First-principles data

rutile-type ZrO₂ / rev-vdW-DF2 / ρ_calc: 5.28 g/cc [experiment: ZrO2 (phase not stated): density 6.1 g/cm³ (ceramic, hot isostatically pressed)]
IrRhP (#131) / r²SCAN / formation energy per atom: -0.66 eV/atom
CdNaAs (#29) / r²SCAN / hole effective mass in the heaviest direction: 1.05 m_0 / splitting between the top two valence bands at the VBM: 0.26 eV / minimum energy separation to the next conduction band for states near the CBM: 0.48 eV / minimum VB1–VB2 splitting over states near the VBM: 0.17 eV / mean effective mass m* of the heavier charge carrier: 0.56 m_0
KBr₂Cl (#62) / r²SCAN+rVV10 / ρ_calc: 3.31 g/cc / formation energy with respect to competing phases: -14 meV per atom / atomisation energy per atom: 2.46 eV/atom